At the r2SCAN level, Ni3Pd13 (Amm2) shows a density of 11.3 g/cm³.

According to r2SCAN, YMg5Ni (Cmcm) (remark: metallic, and in good metals electrons carry most of the heat) has a Pugh's ratio B/G of 2.47, a P-wave velocity V_P of 5.09 km s⁻¹, a v_t of 2.61 km s⁻¹, an average speed of sound of 2.92 km s⁻¹, a Debye temperature of 314 K and a minimum phonon thermal conductivity of 0.75 W/m·K.

According to r2SCAN, Sr3VO6 (Cmc2_1, #36) has a bulk modulus B_0 of 63 GPa.

At the r2SCAN level, Ba2Pd3AgGe4 (P-4m2, #115) shows an absorptive part of the interband relative permittivity at 0.5 eV of 66, an absorptive part of the interband relative permittivity at 0.75 eV of 46, an absorptive part of the interband relative permittivity at 1 eV of 32, an absorptive part of the interband relative permittivity at 1.25 eV of 21, an absorptive part of the interband relative permittivity at 1.5 eV of 22 and an absorptive part of the interband relative permittivity at 2 eV of 11.

According to r2SCAN, Hf3TiC2As2 (P3m1) has a per-atom electron population of the occupied Hf(5d) states of 2.9, a per-atom electron population of the occupied Ti(3d) states of 2.8, a band center ε_3d − E_F of occupied Ti states of -2.43 eV, a per-atom electron population of the occupied C(2p) states of 3.4, a band center ε_2p − E_F of occupied C states of -3.37 eV and a per-atom electron population of the occupied As(4s) states of 1.5.

According to r2SCAN, CaAg3Sn3 (R-3, #148) has a product of resistivity and electron mean free path along the least favourable axis of 52.7 ×10⁻¹⁶ Ω m².

At the r2SCAN level, Cs4K2CuSi2O8 (P4_2/mnm, #136) shows a saturation magnetisation μ_0M_s of 0.035 T.

According to HSE06, CaHg4F12 (I4/mmm, #139) has a calculated band gap of 0.00 eV.

At the r2SCAN+SOC level, YBr2F (Immm, #71) shows a SOC-corrected r2SCAN band gap of 3.93 eV.

At the r2SCAN shifted to the HSE06 gap level, Li2Ba3V2O7Cl4 (C2/m, #12) shows a direct optical absorption onset E_onset at 1 μm⁻¹ of 4.77 eV, a calculated optical absorption onset relative to E_g of 0.22 eV, a direct optical absorption onset E_onset at 10 μm⁻¹ of 5.17 eV, a coefficient of direct absorption for 589 nm light of 0.00 per μm and a limiting efficiency of a 0.5-micrometre-thick solar cell based on the direct absorption spectrum of 0.0 %.

According to r2SCAN+U+rVV10, BiMnCl6 (C2, #5) has an electron effective mass m* of 3.60 m_e.

According to r2SCAN, SrMg11Ni (C2/m, #12) has a bulk modulus B_0 of 40 GPa.